Calculations on rock salt SrPo with r²SCAN+rVV10 yield a theoretical electronic band gap of 1.91 eV.